Computed values

* near-interface V_O for SiO2 on the polar c-plane faces of 4H-SiC, 3.1 Å into the amorphous SiO2 from interface 1, the Si face, (0001), of 4H-SiC against SiO2, total charge 0, reaction: Si-Si + a free H atom → Si• + H-Si, or a bridge of H: HISS (remark: one path at one site in one model; the reactants have a lower arrangement; not checked against measurements) energy of the initial state relative to the neutral site alone and a free H atom 0.35 eV
* V_O near an interface of the Al-doped HfO2/SiO2/Si(001) stack, 0.8 Å into the amorphous SiO2 from interface 2, the first interface of SiO2 with HfO2, total charge 0, reaction: Si-Si + a free H atom → Si• + H-Si, or a bridge of H: r2SCAN+rVV10 (remark: one path at one site in one model; may include a change elsewhere in the stack; the start is hardly a minimum; not checked against measurements) energy of the initial state relative to the neutral site alone and a free H atom -0.10 eV